crystal, space group, system, method, electron affinity (EA) [eV], lab value
tetragonal CuBS2, I-42d, "(1 0 3) surface, terminated by half a layer of S over Cu, from the bulk band edges", DFT-r2SCAN, 3.9, -
anti-Ruddlesden–Popper Ba4As2O, I4/mmm, "(1 0 1) surface, terminated by Ba over As, from the bulk band edges", r2SCAN+rVV10, 1.4, -
rhombohedral YZnPO, R-3m, "(10-11) surface, terminated by Zn over P and O, from the bulk band edges", DFT-r2SCAN, 2.3, -
trigonal ScInW2O8, P-3m1, "(0001) surface, terminated by half a layer of In over O, from the bulk band edges", DFT-HSE06, 3.3, -
BaLaAgTe2S, Cmcm, "(130) surface, ending in Ag over S, from the bulk band edges", DFT-HSE06, 3.1, -
BaO, P63/mmc, "(11-20) surface, ending in BaO over BaO, from the bulk band edges", r2SCAN+rVV10, 0.5, "BaO (Fm-3m): electron affinity = 1 eV (single crystal, approximate value, optical)"
21R-SiC, -, "(11-20) surface, terminated by SiC over SiC, from the bulk band edges", DFT-HSE06, 3.8, "SiC (4H, P63mc): electron affinity = 3.7 eV (approximate)"
monoclinic Li2TeO3, C2/c, "(0 0 1) surface, terminated by Te over O, from the bulk band edges", DFT-HSE06, 1.4, -
trigonal InGeSe3, P-31m, "(10-13) surface, terminated by Se over Se, Ge (out of GeSe), Se (out of GeSe), In, Se and Se, from the bulk band edges", DFT-HSE06, 4.8, -
vacancy-ordered double perovskite Rb2PdCl6, Fm-3m, "(1 1 0) surface, terminated by 2 Cl over Rb2PdCl2, from the bulk band edges", DFT-HSE06, 5.9, -
triclinic BaRe2O8·H2O, P-1, "(0 0 1) surface, terminated by half a layer of H over half a layer of O, half a layer of H and O, from the bulk band edges", DFT-r2SCAN, 3.4, -
monoclinic BiN2F3, P21/m, "(0 0 1) surface, terminated by N over N, from the bulk band edges", DFT-HSE06, 2.2, -
trigonal SrZn2P2, P-3m1, "(0001) surface, terminated by Zn over P, from the bulk band edges", DFT-r2SCAN, 3.6, -
Cs3YF6, I4/mmm, "(110) surface, ending in half a plane of Cs over 2 F, from the bulk band edges", DFT-HSE06, 0.0, -
monoclinic SrCrP2O7, P21/c, "(0 1 1) surface, terminated by Sr over half a layer of O, Cr and O, from the bulk band edges", DFT-HSE06, 0.0, -
ilmenite-type ZnSiO3, R-3, "(10-11) surface, ending in O over Si, from the bulk band edges", DFT-HSE06, 3.4, -